When a carbon substitutional on silicon ($\mathrm{C_{Si}}$) in α-quartz SiO$_{2}$ (charge +1, spin 1/2, about C1 symmetry, nucleus: Si with 4 O at 1.60 to 1.66 Å, 1.66 Å from the atom with the most spin) is calculated with PBEsol on HSE06 geometries, the spin density integrated over the atom's Voronoi cell is -0.006 electrons.